{"formula": "α-cristobalite SiO₂(101) surface with 4.9 single silanol groups per nm²", "case": "band of the Hf-O stretch of OH bonded to Hf (mixed with the bend of OH bonded to Hf; the 2nd highest in wavenumber of 3 such; one mode per cell) at the reacting site after the step O-HfCl(OH)2* + H2O → O-Hf(OH)3* + HCl (earlier: HfCl4 binds at O-H and loses Cl as HCl, then H2O replaces the grafted group's Cl with OH, releasing HCl (twice)), 1.6 nm² supercell", "xc": "rev-vdW-DF2", "remark": "such values missed their lab check in r2SCAN+rVV10; the product may have lower forms", "harm. freq. [1/cm]": 610}
{"formula": "SiH₃N(CH₃)₂(ads) → SiH₂N(CH₃)₂(ads) + H(ads) on NbSi₂(101̄2) (Si termination, Si precoverage 13.7 nm⁻²)", "case": "1.53 nm² surface supercell", "xc": "harmonic transition-state theory on RPBE//rev-vdW-DF2", "remark": "the surface itself rearranges; the layer has a lower arrangement that the search missed; the barrier may be too high, as the path starts above the reactants' lowest state; may be too fast, as any rise to the separated fragments isn't counted", "log10(k1/s⁻¹), forward step, T = 200 °C": 6.1, "log10(k1/s⁻¹), forward step, T = 300 °C": 7.4, "log10(k1/s⁻¹), forward step, T = 400 °C": 8.3}
{"formula": "hexagonal La₂O₃", "case": "substitutional C impurity at the O site, spin state with total moment 1 μB for defect charge +3 and 2 μB for defect charge +2, metastable form of the defect at charge +2", "xc": "DD-r2SCAN", "remark": "one charge is never the lowest (negative U)", "configuration coordinate displacement ΔQ for the +3/+2 transition [amu^½ Å]": 4.71, "maximum atomic displacement between charge states +3 and +2 [Å]": 0.35}
{"formula": "reaction Ir(EtCp)(chd)* → Ir(chd)* + (EtCp)* on Ir(211) precovered with 1.6 (EtCp) per nm²", "case": "1.82 nm² cell, chd: 1,3-cyclohexadiene", "xc": "harmonic transition-state theory on optB88-vdW//rev-vdW-DF2", "remark": "the same calculation in rev-vdW-DF2 missed its lab check on clean surfaces' barriers; the barrier may be far too high, as the path may not begin at the reactant's lowest pose; may be too fast, as any rise to the separated fragments isn't counted", "log10 of the reactive sticking coefficient at 300 °C, neglecting site blocking by the layer": 0.0}